First-principles data

## RuO(cymene) adsorbed on Ru(0001), cymene: p-cymene
rev-vdW-DF2 results
remark: this method missed its lab check
energy of formation from Ru(s), CH4(g), H2O(g) and H2(g): 7.42 eV

## 2H-MoTe2, indium replacing molybdenum (InMo)
HSE06 results
shortest In–Te separation, defect charge +1: 2.84 angstrom
In displacement from the ideal lattice site, charge state +1: 0.30 angstrom
shortest In–Te separation, defect charge 0: 2.83 angstrom
In displacement from the ideal lattice site, charge state 0: 0.27 angstrom
shortest In–Te separation, defect charge -1: 2.86 angstrom
In displacement from the ideal lattice site, charge state -1: 0.10 angstrom

## amorphous 1:2:1 indium-gallium-zinc oxide, In atom (bonded to 6 O; 3.85 Å from the defect) at an O vacancy (charge 0; the missing O was bonded to 1 In, 2 Ga and 1 Zn; nearest metals In at 1.4 Å, Ga at 1.8 Å, Zn at 2.5 Å, Ga at 2.5 Å and Ga at 3.5 Å)
HSE06 on r2SCAN geometries results
remark: such values missed their lab check, which had only other elements; a learned potential made the glass
¹¹⁵In nuclear quadrupole coupling constant (C_Q): 83 MHz

## initially bare Si0.5Ge0.5(100), with buckled dimers (p(2×2)), after adsorbing 9.8 F per nm², reaction 1/2 F2(g) → F(surface), 1.23 nm² surface cell
(RPA+rSE)@PBEsol//r2SCAN+rVV10 results
remark: r2SCAN+rVV10 missed its lab check on metals; a rebuilt layer, which a real surface needn't reach; one random arrangement of the alloy
coverage-averaged reaction energy, 0 → this coverage: -4.44 eV

## hydroxylated m-ZrO2(-111) with 4.5 bridging OH/nm², reaction O-[C4H12NSi]* + Zr(NMe2)4 → O-Zr(NMe2)3* + [C4H12NSi]NMe2* (Zr(NMe2)4 = tetrakis(dimethylamido)zirconium) at a full inhibitor layer of bis(dimethylamino)dimethylsilane (bound by SiMe2(NMe2)2 + H* → SiC4H12N* + C2H7N; 2.3 per nm²), less one molecule per cell,, 1.33 nm² periodic slab, gas held at 10 Pa
transition-state theory on r2SCAN+rVV10 results
remark: not checked against measurements; an unconfirmed saddle; with estimated vibrations
log10(A / s⁻¹) for the reaction from the adsorbed state at 250 °C: 13.1
log10 of the rate constant from the adsorbed state in s⁻¹ at 250 °C: -25.7

## wurtzite Zn0.67Mg0.33O with La on 12.5% of the cation sites and compensating vacancies on 6.25% of the cation sites, stress-free, one quasi-random Zn23Mg16La6O48 cell, single domain
r²SCAN results
remark: the same calculation in r2SCAN+rVV10 missed its lab check
d33: 14.1 pm/V
d31: -5.4 pm/V
d15: -9.3 pm/V
thin-film piezoelectric coefficient d33,f along c, substrate-clamped: 8.76 pm/V

## the Σ7 (21-30) twin boundary in WC-type MoP
PBEsol + Landauer transport results
remark: the same calculation in r2SCAN missed its lab check on pure metals' clean boundaries
RA product: 2.52 fΩ m²
average electron reflection coefficient: 61.0 %
ballistic Landauer conductance per unit area: 0.2420 ×10¹⁵ S/m²

## amorphous In2O3 (a-In2O3), O atom (bonded to 4 In; 2.69 Å from the defect) at an O vacancy (charge +2; the missing O was bonded to 4 In; nearest metals In at 2.2 Å, In at 2.4 Å, In at 2.4 Å, In at 2.7 Å and In at 4.0 Å)
r²SCAN results
remark: such values missed their lab check; a learned potential made the glass
C_Q(¹⁷O): 3.53 MHz
quadrupolar asymmetry parameter ηQ: 0.30

## CH3N(CH)NH adsorbate on Pt(111)
optB88-vdW//rev-vdW-DF2 results
remark: the same calculation in rev-vdW-DF2 missed its lab check
formation energy E_f with respect to gaseous CH4, NH3 and H2: 2.99 eV

## surface step HCOOH* + Cl* → HCOO* + HCl* on the (111) face of copper
rev-vdW-DF2 results
remark: this method missed its lab check; the top lies below the separated reactants or products
activation energy relative to the separately adsorbed reactants: 0.71 eV

## hydroxylated α-Al2O3(0001) with 15.3 bridging OH/nm², reaction O-AlMe2* + O3 → O-AlMe(OOOMe)* (oxidant's insertion; following O-H* + AlMe3 → O-AlMe2* + CH4; the grafted Al is bonded to one O and one OH of the surface), 1.37 nm² surface cell
HSE06-D3(BJ)//r2SCAN+rVV10 results
remark: not checked against measurements
E(product) − E(separated reactants): -3.49 eV
energy of the product at the best site found, relative to the separated reactants: -3.78 eV

## cleavage of the SiCl3–NiPr2 bond in gas-phase SiCl3(NiPr2)
PBE0-D3(BJ)//ωB97X-D3(BJ) results
remark: not checked against measurements
dissociation energy at 0 K: 3.90 eV

## cubic Ta in Im-3m, cubic, Cl at a vacancy trap site, Cl neighboring 5 Ta, incl. vacancy formation, μ_Cl from Cl2(g)
r2SCAN+rVV10 on rescaled r2SCAN geometries results
remark: not checked against measurements
solution energy without ZPE correction: 1.34 eV
dissolution energy with r2SCAN zero-point correction: 1.37 eV

## pristine Mo(110) compared with an amorphous Si3N4 surface carrying 4.3 NH2 and 4.3 NH groups per nm², initial uptake of Mo(CO)6 after the inhibitor bis(dimethylamino)dimethylsilane (100 Pa; a full layer wherever it stays), precursor partial pressure 10 Pa
transition-state theory on rev-vdW-DF2//r2SCAN+rVV10 (no better than guessing on published processes) results
remark: this method missed its lab check on sticking probabilities; first steps on ideal surfaces, not a film's selectivity; one patch of a glass that a learned potential made; the slab has a lower form; this approach missed its lab check on selectivity; uptake on Mo(110) is rough
log10(R_Mo(110)/R_Si3N4) for uptake at 150 °C: 0.9
log10(R_Mo(110)/R_Si3N4) for uptake at 250 °C: 0.5
log10(R_Mo(110)/R_Si3N4) for uptake at 350 °C: 0.2

## hydroxylated (-111) surface of monoclinic HfO2 with 2.3 terminal and 2.3 bridging OH groups per nm², Cl atom (in Cl3Zr; bonded to Zr, and to Hf of the surface; one of 2 alike) of reacted ZrCl4 (split into Cl3Zr (on Hf and O) and Cl (on Hf)), surface concentration Γ = 0.76 nm⁻²
PBEsol ΔSCF on r2SCAN+rVV10 geometries results
remark: its lab check passed, but had no case like this; other products may be lower
chlorine 2p3/2 ionisation energy referred to the adsorbate-free surface's vacuum level after calibration against a single measured line: 203.79 eV

## Mg + Cr system (two neutral atoms in free space), lowest potential curve found, separated-atom asymptote set to zero
scalar-relativistic r2SCAN results
remark: not checked against measurements
interaction energy ΔE_int at 0.15 Å: 9995.7 eV
interaction energy ΔE_int at 0.2 Å: 5701.2 eV
interaction energy ΔE_int at 0.25 Å: 3589.7 eV
interaction energy ΔE_int at 0.3 Å: 2443.6 eV
interaction energy ΔE_int at 0.35 Å: 1685.5 eV
interaction energy ΔE_int at 0.4 Å: 1168.5 eV